Calculated properties

| Crystal | Symmetry | Case | Method | Result | expt. |
|---|---|---|---|---|---|
| ZnRh<sub>2</sub>O<sub>4</sub> (zinc rhodium oxide) | Fd-3m | - | r2SCAN+rVV10 | volumetric mass density 7.26 g/cm3; E<sub>hull</sub> (compound itself excluded from the hull) -28 meV per atom; cohesive energy of the solid 4.71 eV atom⁻¹ | - |
| Ba3Rh(CN)3 | P63/m | - | DFT (r2SCAN) | volumetric mass density 4.55 g/cm3; E<sub>hull</sub> (compound itself excluded from the hull) -94 meV per atom; cohesive energy of the solid 5.62 eV atom⁻¹ | - |
| YAuTe<sub>2</sub> | Cm | - | DFT (r2SCAN) | volumetric mass density 7.32 g/cm3; E<sub>hull</sub> (compound itself excluded from the hull) 36 meV per atom; cohesive energy of the solid 4.07 eV atom⁻¹ | - |
| Sc<sub>3</sub>TiO | Pm-3m | - | r2SCAN+rVV10 | volumetric mass density 3.71 g/cm3; E<sub>hull</sub> (compound itself excluded from the hull) 53 meV per atom; cohesive energy of the solid 5.34 eV atom⁻¹; total density of states (TDOS) at E<sub>F</sub> 0.75 per eV per atom | - |
| ThGe2 | Cmcm | - | DFT (r2SCAN) | volumetric mass density 8.86 g/cm3; E<sub>hull</sub> (compound itself excluded from the hull) 23 meV per atom; cohesive energy of the solid 5.22 eV atom⁻¹; total density of states (TDOS) at E<sub>F</sub> 0.33 per eV per atom | density 8.64 g/cm³ (ZrSi2 type, pycnometry) |
| Cu<sub>2</sub>SiTe<sub>3</sub> | Imm2 | - | r2SCAN+rVV10 | volumetric mass density 5.81 g/cm3; E<sub>hull</sub> (compound itself excluded from the hull) 24 meV per atom; cohesive energy of the solid 3.52 eV atom⁻¹; total density of states (TDOS) at E<sub>F</sub> 0.12 per eV per atom | Cu2SiTe3 (cubic or tetragonal): density 5.47 g/cm³ (300 K) |
| rhombohedral lanthanum oxyfluoride | R-3m | - | r2SCAN+rVV10 | volumetric mass density 6.10 g/cm3; E<sub>hull</sub> (compound itself excluded from the hull) -54 meV per atom; cohesive energy of the solid 6.86 eV atom⁻¹ | LaOF (phase not stated): density 6.02 g/cm³ |
| La<sub>2</sub>Pd<sub>2</sub>O<sub>7</sub> | Fd-3m | - | DFT (r2SCAN) | volumetric mass density 6.90 g/cm3; E<sub>hull</sub> (compound itself excluded from the hull) -33 meV per atom; cohesive energy of the solid 5.29 eV atom⁻¹ | - |
| Sc2Hf3N4 | P-3m1 | - | DFT (r2SCAN) | volumetric mass density 9.84 g/cm3; E<sub>hull</sub> (compound itself excluded from the hull) 11 meV per atom; cohesive energy of the solid 7.03 eV atom⁻¹; total density of states (TDOS) at E<sub>F</sub> 0.34 per eV per atom | - |
| Bi16Au12CeLa11 | No. 81 | - | HSEsol | volumetric mass density 11.42 g/cm3; E<sub>hull</sub> (compound itself excluded from the hull) -4 meV per atom | - |
| ErNiP | P6<sub>3</sub>/mmc | - | DFT (r2SCAN) | volumetric mass density 8.72 g/cm3; E<sub>hull</sub> (compound itself excluded from the hull) -49 meV per atom; total density of states (TDOS) at E<sub>F</sub> 0.42 per eV per atom | - |
| GdMoO<sub>5</sub> | P2<sub>1</sub>/c | - | DFT (r2SCAN) | volumetric mass density 5.32 g/cm3; E<sub>hull</sub> (compound itself excluded from the hull) 53 meV per atom; cohesive energy of the solid 6.01 eV atom⁻¹ | - |
| Sr<sub>6</sub>In<sub>2</sub>O | Fm-3m | - | DFT (r2SCAN) | volumetric mass density 4.24 g/cm3; E<sub>hull</sub> (compound itself excluded from the hull) 54 meV per atom; cohesive energy of the solid 2.96 eV atom⁻¹; total density of states (TDOS) at E<sub>F</sub> 0.70 per eV per atom | - |
| HfSnS<sub>3</sub> | Pnma | - | r2SCAN+rVV10 | volumetric mass density 5.52 g/cm3; E<sub>hull</sub> (compound itself excluded from the hull) -12 meV per atom; cohesive energy of the solid 5.18 eV atom⁻¹ | density 5.578 g/cm³ (orthorhombic, calculated from X-ray cell) |
| Cu<sub>4</sub>HfTe<sub>4</sub> | I-42m | - | DFT (r2SCAN) | volumetric mass density 7.05 g/cm3; E<sub>hull</sub> (compound itself excluded from the hull) 39 meV per atom; cohesive energy of the solid 3.80 eV atom⁻¹ | - |
| AgGeSiP<sub>3</sub> | Cm | - | DFT (r2SCAN) | volumetric mass density 4.15 g/cm3; E<sub>hull</sub> (compound itself excluded from the hull) 22 meV per atom; cohesive energy of the solid 3.68 eV atom⁻¹ | - |
| Ta<sub>18</sub>MoGe<sub>11</sub> | P1 | no spin | DFT (r2SCAN) | volumetric mass density 13.80 g/cm3; cohesive energy of the solid 6.66 eV atom⁻¹; total density of states (TDOS) at E<sub>F</sub> 0.45 per eV per atom | - |
| Y<sub>2</sub>PtSn | Fm-3m | - | DFT (r2SCAN) | volumetric mass density 8.51 g/cm3; E<sub>hull</sub> (compound itself excluded from the hull) 197 meV per atom; cohesive energy of the solid 5.22 eV atom⁻¹; total density of states (TDOS) at E<sub>F</sub> 0.43 per eV per atom | - |
| La<sub>4</sub>CuO<sub>7</sub> | C2/m | - | r2SCAN+rVV10 | volumetric mass density 6.75 g/cm3; E<sub>hull</sub> (compound itself excluded from the hull) -6 meV per atom; cohesive energy of the solid 6.69 eV atom⁻¹ | - |
| MgHg<sub>2</sub>Te<sub>3</sub> | Cc | - | r2SCAN+rVV10 | volumetric mass density 6.53 g/cm3; E<sub>hull</sub> (compound itself excluded from the hull) 14 meV per atom; cohesive energy of the solid 2.24 eV atom⁻¹ | - |
| Ti<sub>3</sub>CrCo<sub>2</sub> | P-3m1 | - | r2SCAN+rVV10 | volumetric mass density 6.54 g/cm3; E<sub>hull</sub> (compound itself excluded from the hull) 69 meV per atom; cohesive energy of the solid 4.95 eV atom⁻¹; total density of states (TDOS) at E<sub>F</sub> 0.73 per eV per atom | - |
| zircon lutetium orthovanadate | - | - | DFT (r2SCAN) | volumetric mass density 6.30 g/cm3; E<sub>hull</sub> (compound itself excluded from the hull) -196 meV per atom; cohesive energy of the solid 6.64 eV atom⁻¹ | density 6.23 g/cm³ (zircon type) |
| Pt<sub>3</sub>Rh<sub>2</sub>Se<sub>10</sub> | P-3m1 | - | r2SCAN+rVV10 | volumetric mass density 8.64 g/cm3; E<sub>hull</sub> (compound itself excluded from the hull) 27 meV per atom; cohesive energy of the solid 4.25 eV atom⁻¹; total density of states (TDOS) at E<sub>F</sub> 0.30 per eV per atom | - |
| PdSO<sub>3</sub> (palladium sulfite) | C2/m | - | r2SCAN+rVV10 | volumetric mass density 4.40 g/cm3; E<sub>hull</sub> (compound itself excluded from the hull) 181 meV per atom; cohesive energy of the solid 4.07 eV atom⁻¹ | - |
| zinc blende ZnTe | - | - | DFT (r2SCAN) | volumetric mass density 5.60 g/cm3; E<sub>hull</sub> (compound itself excluded from the hull) -403 meV per atom; cohesive energy of the solid 2.43 eV atom⁻¹ | density 5.7 g/cm³ (zincblende), cohesive energy 109 kcal/mol |
| CaCr<sub>4</sub>C<sub>4</sub> | I4/m | - | r2SCAN+rVV10 | volumetric mass density 5.10 g/cm3; E<sub>hull</sub> (compound itself excluded from the hull) 21 meV per atom; cohesive energy of the solid 5.43 eV atom⁻¹; total density of states (TDOS) at E<sub>F</sub> 0.36 per eV per atom | - |
| Ba7Sr8YO2(O2)15 | P1 | - | DFT (r2SCAN) | volumetric mass density 5.02 g/cm3; E<sub>hull</sub> (compound itself excluded from the hull) 52 meV per atom; cohesive energy of the solid 4.69 eV atom⁻¹ | - |
| VAl<sub>8</sub> | I4/mmm | - | DFT (r2SCAN) | volumetric mass density 3.14 g/cm3; E<sub>hull</sub> (compound itself excluded from the hull) 91 meV per atom; cohesive energy of the solid 3.77 eV atom⁻¹; total density of states (TDOS) at E<sub>F</sub> 0.49 per eV per atom | - |
| OsPdAl<sub>2</sub> | P4/mmm | - | DFT (r2SCAN) | volumetric mass density 10.54 g/cm3; E<sub>hull</sub> (compound itself excluded from the hull) -11 meV per atom; cohesive energy of the solid 5.60 eV atom⁻¹; total density of states (TDOS) at E<sub>F</sub> 0.24 per eV per atom | - |
| chalcopyrite CdSiAs2 | I-42d | - | r2SCAN+rVV10 | volumetric mass density 5.10 g/cm3; E<sub>hull</sub> (compound itself excluded from the hull) -48 meV per atom; cohesive energy of the solid 3.25 eV atom⁻¹ | density 5.117 g/cm³ (chalcopyrite, X-ray) |
| LaFeTeO<sub>6</sub> | P-31c | - | r2SCAN+U | volumetric mass density 5.67 g/cm3; E<sub>hull</sub> (compound itself excluded from the hull) -24 meV per atom | - |
| NaHf<sub>3</sub>Te<sub>6</sub> | P-3m1 | - | rev-vdW-DF2 | volumetric mass density 7.59 g/cm3; E<sub>hull</sub> (compound itself excluded from the hull) 0 meV per atom; total density of states (TDOS) at E<sub>F</sub> 0.34 per eV per atom | - |